| Crystal | Symmetry | Method | Result |
|---|---|---|---|
| ordered Sn$_{0.5}$Ge$_{0.5}$Se | P2$_1$/m | SCAN | calculated direct band gap 0.957 eV |
| Cs5RbO2Br2 | I4/mmm | GGA-PBE | average volume per atom 39.8 A^3/atom |